Simulation summary

With r²SCAN, we obtain for an O atom (of a hydroxyl; neighbours Ga at 1.87 Å (which has 5 O), In at 2.09 Å (6 O); H at 0.995 Å; 1.0 Å from the defect) at an O vacancy holding two H (charge +2; as one H on metal and a hydroxyl; the missing O was bonded to 2 In, 1 Ga and 1 Zn; nearest metals In at 2.0 Å, Zn at 2.1 Å, Ga at 2.3 Å, In at 2.8 Å and Zn at 3.2 Å) in InGaZnO4 in the amorphous phase (remark: not checked against measurements; a learned potential made the glass; without the cell's charged background, about 0.2 eV higher per unit of positive charge; with the core hole its sign may differ) an initial-state O 1s core-level binding energy shift relative to the O average in the defect-free film of 0.89 eV and an initial-state oxygen 1s core-electron binding energy minus that of the same atom without the defect of 1.47 eV. Calculations on a Cl atom (bonded to 3 Hf of the surface) of the adsorbed product of the step HfCl3* → HfCl2* + Cl* (earlier: HfCl4 dissociates at its bond to Cl) on clean monoclinic HfO2(-111) surface (coverage 0.76 × 10¹⁴ cm⁻²) with r2SCAN+rVV10 (remark: the product may have lower forms) yield a shortest Cl–Hf_surf bond distance of 2.65 Å, a distance from Cl to the farthest surface Hf atom bonded to it of 2.97 Å and a z − z(top heavy atom of the adsorbate-free surface) of 0.7 Å. Calculations on SiH3(NEt2) adsorbed on α-cristobalite SiO2(101) with 4.9 single silanols per nm² (coverage 0.61 per nm², intact) with r2SCAN+rVV10 yield a shortest O-H···N hydrogen bond length, from surface H to acceptor N of 1.67 Å, a largest Δd(Si-N) on adsorption of 0.035 Å, a largest Δd(C-N) on adsorption of 0.021 Å and a largest Δd(Si-H) on adsorption of -0.011 Å.